First-principles data

CrTiTe4 in C2/m; DFT-r2SCAN; width of the photon-energy interval showing hyperbolic behaviour 0.00 eV; chroma C* 3; lightness index L* 68; red–green coordinate a* 3; CIELAB yellow-blue coordinate b* 2; lowest plasma energy Ep over electric-field directions 2.15 eV
CaNiRuB2 in C2/c; DFT-r2SCAN; width of the photon-energy interval showing hyperbolic behaviour 0.00 eV; chroma C* 7; lightness index L* 75; red–green coordinate a* -1; CIELAB yellow-blue coordinate b* 7; lowest plasma energy Ep over electric-field directions 2.51 eV
Pd6Se in Pnma; r²SCAN+rVV10; width of the photon-energy interval showing hyperbolic behaviour 0.00 eV; chroma C* 1; lightness index L* 80; red–green coordinate a* 0.00; CIELAB yellow-blue coordinate b* 1; lowest plasma energy Ep over electric-field directions 1.92 eV
InSb2Te4 in R-3m; r²SCAN+rVV10; width of the photon-energy interval showing hyperbolic behaviour 0.00 eV; chroma C* 7; lightness index L* 83; red–green coordinate a* 0.00; CIELAB yellow-blue coordinate b* -7; lowest plasma energy Ep over electric-field directions 2.83 eV
Sc5GeTe4 in I4/m; r²SCAN+rVV10; width of the photon-energy interval showing hyperbolic behaviour 0.00 eV; chroma C* 2; lightness index L* 65.1; red–green coordinate a* -2; CIELAB yellow-blue coordinate b* 1; lowest plasma energy Ep over electric-field directions 3.09 eV
Co2Al in P-3m1; DFT-r2SCAN; width of the photon-energy interval showing hyperbolic behaviour 0.00 eV; chroma C* 12; lightness index L* 76; red–green coordinate a* 11; CIELAB yellow-blue coordinate b* 4; lowest plasma energy Ep over electric-field directions 5.56 eV
BaCuBi in P63/mmc; DFT-r2SCAN; width of the photon-energy interval showing hyperbolic behaviour 0.00 eV; chroma C* 15; lightness index L* 75.3; red–green coordinate a* -1; CIELAB yellow-blue coordinate b* 15; total solar absorptance of a smooth, flat surface 57 %
Cu7Ag3 in P4/mmm; r²SCAN+rVV10; width of the photon-energy interval showing hyperbolic behaviour 0.00 eV; chroma C* 9; lightness index L* 89; red–green coordinate a* 2; CIELAB yellow-blue coordinate b* 9; lowest plasma energy Ep over electric-field directions 8.19 eV